crystal	space group	functional	result
Ag4NiO2F	C2/m	DFT (PBEsol)	crystal density 8.85 g/cm^3; electronic density of states at the Fermi level N(E_F) 0.30 per eV per atom
Tl2SrO4	Pnma	DFT (r2SCAN)	crystal density 9.16 g/cm^3; energy above the convex hull of competing phases -33 meV per atom; cohesive energy E_c 3.96 eV/atom
ordered Ta₀.₅Nb₁.₅O₃	R3̄	DFT (r2SCAN)	crystal density 6.75 g/cm^3; energy above the convex hull of competing phases -28 meV per atom; cohesive energy E_c 7.07 eV/atom
selenium dibromide	R3̄	r2SCAN+D4	crystal density 4.01 g/cm^3; energy above the convex hull of competing phases 137 meV per atom